Simulation summary

We ran EAM (force field) on rhombohedral MoPt3 (R-3m) and found that its elastic stiffness coefficient c44 is 37.91 GPa, its Hill-averaged Poisson ratio is 0.409, its speed of sound (longitudinal, polycrystalline) is 3.969 km/s, its polycrystalline transverse sound velocity is 1.557 km/s and its elastic-constant Debye temperature TD is 212.2 K. When triclinic C9H11NS3 (P1) is calculated with rVV10, the calculated energy gap is 2.64 eV. When tetragonal YbFCl (P4/nmm) is calculated with Hartree-Fock, the reflectance (589 nm) is 4.257 %, the n at 589 nm is 1.520, the 589 nm extinction coefficient is 0.000, the n at 193 nm is 1.558 and the 193 nm extinction coefficient is 0.000. When orthorhombic CoNiAu2Sn8 (Pmmm) is calculated with r2SCAN, the crystallographic density Dx is 9.017 g/cm3 and the mean NN distance is 2.738 Å. When tetragonal Pd6NiBi (P4/mmm) is calculated with PBEsol+SOC, the calculated energy gap is 0.00 eV. We ran PET-OMat-S (machine-learned potential) on tetragonal Nb4Cd3 (I4/mmm) and found that its mean atomic volume is 20.1 A^3/atom. When rhombohedral Rh2Pt3Cu2 (R3m) is calculated with PBEsol, the near-Fermi-level density of states (DOS, window half-width ≈ 0.2 eV) is 1.259 states/eV per atom. When antifluorite Mg2Ge (Fm-3m) is calculated with HSE06, the lattice parameter a is 6.380 Å, the crystallographic density Dx is 3.101 g/cm3, the mean NN distance is 2.763 Å, the minimum first-shell coordination distance d_min of Ge is 2.763 Å and the d_max from Ge to its first coordination shell is 2.763 Å. In experiments on it, a = 6.361 Å (CaF2 type, X-ray powder diffraction) and the density is 3.08 g/cm³ (antifluorite). We ran PBEsol on CoAu6Al (P4/mmm) (remark: not the ground state) and found that its max. atomic spin moment ms is 1.660 μ_B. When monoclinic HfSn3S6Se2 (C2) is calculated with PBEsol, the calculated direct gap Eg,dir is 0.238 eV. When trigonal ordered Hg0.25Mg0.75S0.75Te0.25 (P3m1) is calculated with PET-MAD-S 1.6+D3(BJ) (machine-learned potential), the elastic stiffness coefficient c44 is 14.77 GPa, the Hill-averaged Poisson ratio is 0.355, the speed of sound (longitudinal, polycrystalline) is 4.265 km/s, the polycrystalline transverse sound velocity is 2.022 km/s and the elastic-constant Debye temperature TD is 229.8 K. We ran PET-OMat-S (machine-learned potential) on orthorhombic Rb4AuI2Cl (Cmmm) and found that its energy relative to the ordered P2/m structure is 10.67 meV atom⁻¹. When orthorhombic In3S4 (Cmmm) is calculated with LDA, the softest optical mode frequency at q = 0 (negative if unstable) is 44.93 cm-1. We ran PBEsol on triclinic Li7Sn (P-1) and found that its near-Fermi-level density of states (DOS, window half-width ≈ 0.2 eV) is 0.311 states/eV per atom, its G_VRH is 9.88 GPa, its E_VRH is 25.51 GPa, its Hill-averaged Poisson ratio is 0.292, its speed of sound (longitudinal, polycrystalline) is 4.218 km/s and its polycrystalline transverse sound velocity is 2.287 km/s. We ran PBEsol on cubic Sr2LuFeO6 (Fm-3m) (remark: without LO-TO splitting) and found that its top zone-centre optical mode is 776 cm-1. We ran HSEsol on tetragonal HfCd (P4/nmm) (constrained to the HfAg lattice) and found that its near-Fermi-level density of states (DOS, window half-width ≈ 0.2 eV) is 0.412 states/eV per atom and its ⟨vF⟩ is 5.949 10⁵ m/s. We ran SevenNet-l3i5 (machine-learned potential) on Cr6SnP (Pm-3) and found that its mean atomic volume is 12.4 A^3/atom. When Ta8In (I4/mmm) is calculated with PBEsol, the softest optical mode frequency at q = 0 (negative if unstable) is 68.68 cm-1. When AuAlO2 (I-42d) (on the lattice of AgAlO2) is calculated with PBEsol, the near-Fermi-level density of states (DOS, window half-width ≈ 0.2 eV) is 0.437 states/eV per atom. We ran PBEsol on rhombohedral FeNiTi2O6 (R3) and found that its net magnetization is 0.60 μ_B/atom. When tetragonal MnCu5As (P4/mmm) (at p = 5 GPa) is calculated with r2SCAN, the lattice parameter a is 3.690 Å, the c is 6.765 Å, the crystallographic density Dx is 8.068 g/cm3, the mean NN distance is 2.473 Å, the minimum first-shell coordination distance d_min of As is 2.432 Å and the d_max from As to its first coordination shell is 2.432 Å. When rhombohedral WTi2Si2C5 (R3m) (at p = 5 GPa) is calculated with TM, the near-Fermi-level density of states (DOS, window half-width ≈ 0.2 eV) is 0.324 states/eV per atom. When orthorhombic LaPtGa2 (Cmmm) is calculated with PET-OMat-S (machine-learned potential), the G_VRH is 34.94 GPa, the E_VRH is 92.49 GPa, the Hill-averaged Poisson ratio is 0.323, the speed of sound (longitudinal, polycrystalline) is 3.845 km/s, the polycrystalline transverse sound velocity is 1.964 km/s and the elastic-constant Debye temperature TD is 234.9 K. When MgSc2Zr (P4/mmm) is calculated with r²SCAN+rVV10, the near-Fermi-level density of states (DOS, window half-width ≈ 0.2 eV) is 0.974 states/eV per atom and the ⟨vF⟩ is 2.467 10⁵ m/s.